Q: What does DFT-r2SCAN give for Ba3 Ca3 Ir1 Pt2 (P-62m)?
A: The net magnetization is 0.0 μ_B/atom.

Task: estimate the DFT-PBE result for Ba1 Ca1 Si1 (Pnma).
Answer: net magnetization 0.0 μ_B/atom